Task: estimate the PET-OMat-S (machine-learned potential) result for Ga substituting for Al in tau-MnAl (P4/mmm) (1 in 16).
Answer: energy of substitution 0.3 eV

Task: estimate the MS-B86bl result for RbNbCl6 (R-3m).
Answer: theoretical largest eigenvalue gap in the neighborhood of the Fermi level 2.433 eV and theoretical energy gap between occupied and unoccupied states 2.433 eV

Task: estimate the PBEsol result for a substitutional Pt impurity at the Fe site in Ta2VFe (No. 123) (1 in every 8 substituted) (remark: doubtful).
Answer: net spin magnetic moment per cell 1.935 μ_B

Q: What does vdW-DF2 give for the (10-10) surface of Y3RuAl3Sn2 (No. 189) (12.4 Å thin film)?
A: The near-Fermi-level density of states (DOS, window half-width ≈ 0.2 eV) is 0.524 states/eV per atom.

Task: estimate the PBEsol result for Ca2BiPO6 (No. 36).
Answer: formation enthalpy -2.6 eV/atom

Task: estimate the PBEsol result for the (100) surface of Sc2Si3 (No. 43) (6.7 Å thin film).
Answer: workfunction 3.7 eV

Q: What does PBEsol give for Fe2PtPdNi2 (No. 123) (remark: without LO-TO splitting)?
A: The top zone-centre optical mode is 276 cm-1.

Q: What does HSE06 give for barium trisulfide (No. 41)?
A: The lattice parameter a is 7.094 angstrom, the lattice parameter b is 8.555 angstrom, the unit-cell parameter c is 7.620 angstrom, the theoretical density is 3.353 g/cm³, the average nearest-neighbor distance is 2.336 angstrom and the separation of the closest pair of atoms is 2.068 angstrom.
Experiment gives BaS3 (P-421m) a density of 3.94 g/cm³ (single crystal, X-ray density, X-ray diffraction).

Task: estimate the DD-RSH-CAM result for a substitutional Se impurity at the N site in RuCd2C6N6 (No. 162) (1 in every 18 substituted).
Answer: theoretical energy gap between occupied and unoccupied states 2.984 eV, net spin magnetic moment per cell 1 μ_B and maximum spin magnetic moment on a single atom 0.477 μ_B

Task: estimate the OFR2 result for the neutral N interstitial in Sc2Pd5Al (No. 55) (32-atom supercell, referenced to the pure elements) (remark: doubtful: it includes the strain energy of another functional's geometry).
Answer: formation energy -0.2 eV

Task: estimate the optB88-vdW result for Rb2WClI3Br2 (No. 8).
Answer: near-Fermi-level density of states (DOS, window half-width ≈ 0.4 eV) 0.831 states/eV per atom

Q: What does rMS-RPBEl give for a neutral La-on-Y antisite defect in Mg5LaY2 (No. 139) (40-atom supercell, referenced to the pure elements) (remark: doubtful: it includes the strain energy of another functional's geometry)?
A: The formation energy is 0.1 eV.